BaTe3O7 (P21/c)
functional: r²SCAN
high-frequency dielectric constant: 4.09
ionic dielectric constant: 15.8
RI: 2.02
optical anisotropy Δn: 0.191
reflectance R (hν < Eg): 0.114
electronic polarizability: 22.2 Å³ per formula unit

Ti3SnO8 (P2)
functional: r²SCAN
high-frequency dielectric constant: 5.88
ionic dielectric constant: 38.3
RI: 2.42
optical anisotropy Δn: 0.170
reflectance R (hν < Eg): 0.173
electronic polarizability: 18.9 Å³ per formula unit

TlDySe2 (R-3m)
functional: HSE06
high-frequency dielectric constant: 7.26
RI: 2.69
optical anisotropy Δn: 0.134
reflectance R (hν < Eg): 0.210
electronic polarizability: 18.3 Å³ per formula unit

Ag3Ga(PO4)2 (C2/m)
functional: HSE06
high-frequency dielectric constant: 3.48
RI: 1.87
optical anisotropy Δn: 0.041
reflectance R (hν < Eg): 0.091
electronic polarizability: 17.9 Å³ per formula unit

Ni3Se4O10Cl2 (C2/m)
functional: HSE06
high-frequency dielectric constant: 3.57
RI: 1.89
optical anisotropy Δn: 0.192
reflectance R (hν < Eg): 0.095
electronic polarizability: 30.6 Å³ per formula unit

MgMn5Se6 (C2/m)
functional: HSE06
high-frequency dielectric constant: 7.67
RI: 2.77
optical anisotropy Δn: 0.016
reflectance R (hν < Eg): 0.220
electronic polarizability: 39.6 Å³ per formula unit

Rb3P6N11 (P4132)
functional: r²SCAN
high-frequency dielectric constant: 3.32
ionic dielectric constant: 4.36
RI: 1.82
optical anisotropy Δn: 0.000
reflectance R (hν < Eg): 0.085
electronic polarizability: 30.4 Å³ per formula unit

ZrSnF6 (Cmme)
functional: HSE06
high-frequency dielectric constant: 2.90
RI: 1.70
optical anisotropy Δn: 0.063
reflectance R (hν < Eg): 0.068
electronic polarizability: 10.2 Å³ per formula unit

CoF3 (C2/c)
functional: HSE06
high-frequency dielectric constant: 2.94
RI: 1.71
optical anisotropy Δn: 0.067
reflectance R (hν < Eg): 0.069
electronic polarizability: 4.49 Å³ per formula unit
lab value: CoF3 (R-3c): refractive index 1.703 (at 589 nm, middle principal value)

alpha-CsCl
functional: r2SCAN and r2SCAN+rVV10
high-frequency dielectric constant: 2.77
ionic dielectric constant: 3.91
RI: 1.66
optical anisotropy Δn: 0.000
reflectance R (hν < Eg): 0.062
electronic polarizability: 6.04 Å³ per formula unit
lab value: electronic permittivity 2.62 (optical frequencies), refractive index 1.606 (cubic, single crystal, at 10000 nm, 298 K)

ZnTa2N4 (Fd-3m)
functional: HSE06
high-frequency dielectric constant: 9.15
RI: 3.02
optical anisotropy Δn: 0.000
reflectance R (hν < Eg): 0.253
electronic polarizability: 14.5 Å³ per formula unit

Mn(BF4)2 (Pnma)
functional: r2SCAN+U and HSE06
remark: has imaginary modes
high-frequency dielectric constant: 1.91
ionic dielectric constant: 3.02
RI: 1.38
optical anisotropy Δn: 0.002
reflectance R (hν < Eg): 0.026
electronic polarizability: 7.02 Å³ per formula unit

AlTa(PO4)2(SO4) (Cc)
functional: r²SCAN
high-frequency dielectric constant: 2.82
ionic dielectric constant: 5.32
RI: 1.68
optical anisotropy Δn: 0.042
reflectance R (hν < Eg): 0.064
electronic polarizability: 20.3 Å³ per formula unit

CaLa2Se4 (I-42d)
functional: r2SCAN and r2SCAN+rVV10
high-frequency dielectric constant: 7.65
ionic dielectric constant: 12.4
RI: 2.77
optical anisotropy Δn: 0.017
reflectance R (hν < Eg): 0.220
electronic polarizability: 30.1 Å³ per formula unit

HfZrO4 (P4/nbm)
functional: HSE06
high-frequency dielectric constant: 4.64
RI: 2.15
optical anisotropy Δn: 0.041
reflectance R (hν < Eg): 0.134
electronic polarizability: 8.68 Å³ per formula unit

Sm4N2S3 (C2/m)
functional: r²SCAN
high-frequency dielectric constant: 6.13
ionic dielectric constant: 9.18
RI: 2.48
optical anisotropy Δn: 0.081
reflectance R (hν < Eg): 0.180
electronic polarizability: 30.9 Å³ per formula unit

weberite-type Ag2NiAlF7
functional: r2SCAN+U and HSE06
remark: has imaginary modes
high-frequency dielectric constant: 2.42
RI: 1.55
optical anisotropy Δn: 0.010
reflectance R (hν < Eg): 0.047
electronic polarizability: 10.5 Å³ per formula unit
largest ωLO among the polar modes: 682 1/cm

La4As2O3S6 (Iba2)
functional: HSE06
high-frequency dielectric constant: 5.05
RI: 2.25
optical anisotropy Δn: 0.100
reflectance R (hν < Eg): 0.147
electronic polarizability: 47.0 Å³ per formula unit

AlTaO4 (Pbcn)
functional: HSE06
high-frequency dielectric constant: 4.25
RI: 2.06
optical anisotropy Δn: 0.091
reflectance R (hν < Eg): 0.120
electronic polarizability: 7.46 Å³ per formula unit

Cu2ZnGeTe2S2 (C2)
functional: r²SCAN
high-frequency dielectric constant: 11.8
ionic dielectric constant: 2.50
RI: 3.43
optical anisotropy Δn: 0.337
reflectance R (hν < Eg): 0.301
electronic polarizability: 33.6 Å³ per formula unit

ZrO2 (P42/nmc)
functional: HSE06
high-frequency dielectric constant: 4.74
RI: 2.18
optical anisotropy Δn: 0.110
reflectance R (hν < Eg): 0.137
electronic polarizability: 4.49 Å³ per formula unit
lab value: electronic permittivity 4.9 (tetragonal, orientation average); ZrO2 (phase not stated): size of the birefringence 0.07; ZrO2 (tetragonal, P42/nmc): refractive index 2.05 (film, visible region, approximate)

Ge2SeS (Pmc21)
functional: r2SCAN and r2SCAN+rVV10
high-frequency dielectric constant: 11.8
ionic dielectric constant: 7.57
RI: 3.44
optical anisotropy Δn: 0.124
reflectance R (hν < Eg): 0.302
electronic polarizability: 16.7 Å³ per formula unit

KPdPS4 (P42/mnm)
functional: r2SCAN and r2SCAN+rVV10
high-frequency dielectric constant: 4.14
ionic dielectric constant: 1.71
RI: 2.03
optical anisotropy Δn: 0.343
reflectance R (hν < Eg): 0.116
electronic polarizability: 23.3 Å³ per formula unit

CuAlGeS4 (I-4)
functional: HSE06
high-frequency dielectric constant: 5.57
RI: 2.36
optical anisotropy Δn: 0.064
reflectance R (hν < Eg): 0.164
electronic polarizability: 20.6 Å³ per formula unit